Calculated properties

Formula	Space group	Functional	Result
V12Cr	R-3m	r2SCAN meta-GGA	net magnetization 0.02 Bohr magnetons per atom
cubic NbNi3Se4	No. 215	r2SCAN meta-GGA	rigidity modulus 19.6 GPa; Young's modulus of elasticity 51.2 GPa; Poisson's ratio 0.31; crystal density 5.78 g/cm³; bulk modulus (K) 44.1 GPa; A^U 0.85
hexagonal SrNiSb	No. 187	r2SCAN+rVV10	reflectance at 450 nm 25 %; reflectance at 550 nm 49 %; reflectance at 633 nm 39 %; reflectance at 650 nm 38 %
orthorhombic Ba2GaSnS5	No. 36	r2SCAN+rVV10	Ba 5d projected DOS at the Fermi level (states/eV per Ba atom) 0.13; Ga 4s projected DOS at the Fermi level (states/eV per Ga atom) 0.026; Ga 4p projected DOS at the Fermi level (states/eV per Ga atom) 0.032; Sn 5s projected DOS at the Fermi level (states/eV per Sn atom) 0.94; Sn 5p projected DOS at the Fermi level (states/eV per Sn atom) 0.10; S 3p projected DOS at the Fermi level (states/eV per S atom) 0.27